Computed values

1. PH3 adsorbed on bare bixbyite In2O3(111), coverage 0.56 per nm², intact: r²SCAN+rVV10 (remark: electrons probably enter the slab's conduction band, so it's sensitive to the cell and method; a lower structure may have been missed; a bond of the surface opens) shortest bond from adsorbate P to surface O 1.53 Å, largest change in P-H bond length on adsorption -0.023 Å
2. PF5 adsorbed on the α-cristobalite SiO2 (101) surface (4.9 single silanols nm⁻²), coverage 0.61 per nm², intact: r²SCAN+rVV10 (remark: at best metastable, as a reacted form is lower in r2SCAN+rVV10) shortest bond from adsorbate P to surface O 1.97 Å, shortest hydrogen bond (O-H···F, from the surface's H to the acceptor) 1.86 Å, largest change in P-F bond length on adsorption 0.073 Å